Computed values

- I4/m Hf5Te4(100) on I-42d MgGeP2(100): r2SCAN+rVV10 with HSE06 band edges (remark: this method failed a lab check: a barrier's change between two metals on one substrate) electron Schottky barrier 0.963 eV, hole Schottky barrier 1.12 eV